Crystal; Space group; Case; Functional; Remark; Result
wz-AlN with a cation-site B concentration of 8.33%; -; (0001) film, biaxial strain ε = +3%, one quasi-random cation arrangement in an Al44B4N48 cell; LDA; the same calculation in r2SCAN+rVV10 missed its lab check; thickness-extensional coupling factor squared, k_t² 16.9 %
As4 Ca1 Rh6; P-6m2, hexagonal; structure optimized with r2SCAN; PBEsol + Boltzmann transport with a constant mean free path; the same calculation in r2SCAN missed its lab check; "Hall carrier density at 295 K from the absolute value of the average Hall coefficient 28.2 ×10²² cm⁻³; μ_Hall/ℓ (T = 295 K, MFP ℓ in nm) 0.116 cm2/V·s"
bare Si(001) slab with the (2×1) reconstruction; -; gain peak (mostly the antisymmetric C-H stretch of CH3 bonded to Si) in the infrared difference spectrum (after less before, reacting groups only, field normal to the surface, 20 cm-1 line width) of the step SiH3CH3(g) → SiH2CH3* + H* (at the two atoms of one dimer (bare Si and bare Ge)), 2.4 nm² surface cell; r2SCAN+rVV10; the product may have lower forms; harmonic vibrational frequency 3097 cm^-1
2H-MoSe2; -; P_i center; r2SCAN+rVV10 with HSE06 band edges; "a lower state may be missing; a further charge may be stable"; sole stable charge state -1 e
H_i in a-Ga2O3; -; -; DD-PBE0; "a learned potential made the glass; the activation energy is too high, to judge by measurements"; sample-to-sample standard deviation of the long-range migration barrier out of the deepest site, charge state +1 0.14 eV
a-InGaZnO4 (low density, 4.75 g/cc); -; In atom (bonded to 6 O at 2.12 to 2.45 Å), quenched, defect-free, sample ID 8; r2SCAN with semicore states; "such values missed their lab check, which had only other elements; a learned potential made the glass"; QCC C_Q for In-115 -109 MHz
Rh; Fm-3m, cubic; freestanding (110) thin film (t = 0.67 nm), 5 atomic layers thick, top surface covered by an ordered hydrogen overlayer at 9.8 atoms nm⁻², T = 300 K, current ∥ [001]; r²SCAN; "not checked against measurements; magnetic here, unlike the bulk, perhaps spuriously; functionals differ widely on its moments"; "width-normalized ballistic conductance 10.2 G₀/nm; area-specific ballistic conductance G_bal/A 1.18 ×10¹⁵ S/m²; Sharvin conductance per unit area relative to the bulk value 0.496; σ/σ_bulk in the constant relaxation time approximation with τ = τ_bulk 0.266; majority-spin ballistic conductance fraction G_maj/(G_maj + G_min) 60 %; G_bal/G_bal,clean along the same crystal direction 0.758"
amorphous HfO2 with 6.7 OH/nm²; -; "reaction [C4H10O3P]H* + Hf(OtBu)4 → [C4H10O3P]Hf(OtBu)3* + tBuOH (Hf(OtBu)4 = tetrakis(tert-butoxo)hafnium) at a full inhibitor layer of butylphosphonic acid (bound by BuPO3H2 + OH* → PC4H10O3* + H2O; 3.3 per nm²), A = 1.19 nm², P = 10 Pa"; transition-state theory on HSE06-D3(BJ)//r2SCAN+rVV10; "not checked against measurements; one patch of a glass that a learned potential made; with estimated vibrations"; "log kb (base 10, backward reaction, s⁻¹) at 250 °C 10.7; log10 of the reaction probability per surface collision at 250 °C -15.6"
P-for-Te substitution in a freestanding 2H-phase WTe2 monolayer; -; -; HSE06; -; "thermodynamically stable charge state with the Fermi level at mid-gap -1 e; upper end of the range of stable charges 0.00 e; lower end of the range of stable charges -1 e"
the gas-phase oxygen transfer MoO2Br2 + CO → MoOBr2 + CO2; -; -; transition-state theory with Eckart tunneling on ωB97M-V//ωB97X-D3(BJ); "this method missed its lab check on rates; needs a change of spin, so may be far slower"; "common logarithm of the limiting high-pressure second-order rate constant in cm³/(molecule·s) at 100 °C via the singlet pathway -32.3; common logarithm of the limiting high-pressure second-order rate constant in cm³/(molecule·s) at 200 °C via the singlet pathway -28.4; common logarithm of the limiting high-pressure second-order rate constant in cm³/(molecule·s) at 300 °C via the singlet pathway -25.8; common logarithm of the limiting high-pressure second-order rate constant in cm³/(molecule·s) at 400 °C via the singlet pathway -23.9"
zinc-blende GaAs; -; v_As-H_i complex, charge -1, spin 1/2, about C1 symmetry, nucleus: Ga with 3 As at 2.49 to 2.67 Å, 1 Ga at 2.73 Å and 1 H at 2.77 Å, 3.62 Å from the atom with the most spin; DD-PBE0 on HSE06 geometries; "this charge is never the stable one; rough, as it's sensitive to the k-mesh; the isotropic part lacks core polarization"; "Fermi contact term for ⁶⁹Ga 352 MHz; b(⁶⁹Ga) (axial hf term, A∥ = a + 2b) 5.05 MHz"
gaseous CaI; -; name: calcium monoiodide; B2GP-PLYP-D3(BJ)//ωB97X-D3(BJ); not checked against measurements; "VIE 6.00 eV; adiabatic IP 6.03 eV; adiabatic electron affinity (AEA) 1.29 eV"